r2SCAN+rVV10 run on unpassivated a-HfO₂ slab without adsorbates, bis(ethylcyclopentadienyl)ruthenium adsorbed on a full inhibitor layer of (dimethylamino)trimethylsilane (bound by SiMe3(NMe2) → SiC3H9* + C2H6N*; 0.8 per nm²), A = 1.19 nm² per cell (remark: one patch of a glass that a learned potential made) finished: nearest-neighbor distance from the molecule's C to surface Hf = 3.17 angstrom, elevation of the precursor's Ru above the highest non-hydrogen atom of the undisturbed layer = 0.3 angstrom, net Bader charge of the adsorbed molecule = 0.00 e